Calculated properties

SrMg3Ga in #63; PET-MAD-S 1.6 (machine-learned potential); bulk modulus K 32 GPa
BaGaAlS4 in #125; PBEsol; bulk modulus K 35 GPa
Zr3NbSi4 in #6; MACE-MPA-0 (machine-learned potential); bulk modulus K 159 GPa
BaCaPF in #129; PBEsol; bulk modulus K 39 GPa